Calculations on a B atom (in B2H5; bonded to 3 H and B, and to 3 Co of the surface; one of 2 alike) of reacted B2H6 (split into B2H5 (on Co) and H (on Co)) on pristine Co(0001) (areal coverage of 1.19 per square nanometer) with r²SCAN ΔSCF on r²SCAN+rVV10 geometries (remark: not checked against measurements; other products may be lower) yield a B 1s CLS (reference: B bonded to 4 H and B in B₂H₆ gas, adsorbate-free surface WF added) of -3.20 eV, an initial-state component of the B 1s binding-energy shift with respect to B bonded to 4 H and another B in the free B₂H₆ molecule (vacuum-referenced by adding the adsorbate-free surface's work function) of 0.54 eV and a final-state contribution ΔE_final to the B 1s BE shift from B bonded to 4 H and B in gaseous B₂H₆ (vacuum-referenced by adding the adsorbate-free surface's work function) of -3.74 eV.
With HSE06 ΔSCF on r²SCAN geometries, we obtain for the complex formed by a substitutional B impurity at the Si site and a substitutional B impurity at the Si site in 4H-SiC (4H polytype, charge 0, on the Si site with 4 C at 1.89 to 1.90 Å, atom: B with 4 C at 1.60 to 1.98 Å, part of the defect) (remark: such values missed their lab check, which had only other elements) a B 1s core-level binding energy shift relative to substitutional B on the Si site in charge state -1 of 0.51 eV.
With r²SCAN ΔSCF on r²SCAN+rVV10 geometries, we obtain for a B atom (bonded to 3 F, and to O of the surface) of intact adsorbed BF3 on α-cristobalite SiO2(101) with 4.9 single silanols per nm² (coverage 0.61 per nm²) (remark: not checked against measurements) a B 1s BE shift from B with 3 bonded F neighbors in BF₃ vapor of -2.21 eV, an initial-state contribution to the B 1s core-level shift relative to B bonded to 3 F in gas-phase BF₃ of -0.61 eV and a screening contribution to the B 1s binding energy shift with respect to B bound to 3 F atoms in gaseous BF₃ of -1.60 eV.
Calculations on a substitutional C impurity at the As site in zinc blende BAs (charge -1, atom: B with 4 As at 2.06 to 2.07 Å, 4.0 Å from the defect) with HSE06 ΔSCF on r²SCAN geometries (remark: such values missed their lab check, which had only other elements) yield a B 1s core-level shift relative to the perfect crystal of -0.45 eV.